DFT results

a shorted capacitor of wurtzite Ga0.67Sc0.33N (0001) between Mo(110) electrodes, 8 cation planes thick, ordered alloy with zigzag chains of the rarer cation, bcc Mo strained to fit the film, single domain, at the interface that the polarization points away from by r2SCAN+rVV10 (remark: not checked against measurements; the electrode is strained by up to 5.2%; an interface reacted) -> area-normalised count of contacts from film nitrogen to electrode molybdenum 24.7 per nm², minimum d(N–Mo) across the interface (film N, electrode Mo) 2.02 Å, average N(film)–Mo(electrode) bond length 2.20 Å, area-normalised count of contacts from film gallium to electrode molybdenum 16.4 per nm², minimum d(Ga–Mo) across the interface (film Ga, electrode Mo) 2.65 Å, average Ga(film)–Mo(electrode) bond length 2.96 Å